DFT results

With r2SCAN meta-GGA, we obtain for Sc4HfAg (P4/mmm) a basal-plane resistivity due to electron-phonon scattering at 300 K of 83.53 micro-ohm cm, a ρc (phonon-limited, 300 K) of 186.8 micro-ohm cm, an e-ph coupling constant of 0.687 and a mean free path of electrons at 300 K of 1.982 nm.

Calculations on Ca2Rh (I4/mcm) with GGA-PBEsol yield a basal-plane resistivity due to electron-phonon scattering at 300 K of 15.58 micro-ohm cm, a ρc (phonon-limited, 300 K) of 11.23 micro-ohm cm, an e-ph coupling constant of 0.221 and a mean free path of electrons at 300 K of 12.18 nm.

Calculations on WMoGa (I4mm) with GGA-PBEsol yield a basal-plane resistivity due to electron-phonon scattering at 300 K of 73.27 micro-ohm cm, a ρc (phonon-limited, 300 K) of 44.06 micro-ohm cm, an e-ph coupling constant of 1.547 and a mean free path of electrons at 300 K of 2.244 nm.

With r2SCAN meta-GGA, we obtain for TiGa2Al (I4/mmm) a basal-plane resistivity due to electron-phonon scattering at 300 K of 11.94 micro-ohm cm, a ρc (phonon-limited, 300 K) of 11.84 micro-ohm cm, an e-ph coupling constant of 0.209 and a mean free path of electrons at 300 K of 12.90 nm.